First-principles data

compound	symmetry	system	method	frequency ω at which the normalized cumulative κL reaches 50% [cm^-1]	frequency ω at which the normalized cumulative κL reaches 90% [cm^-1]
zirconium tin oxide (ZrSnO3)	#148	300 K	r2SCAN+rVV10	39	99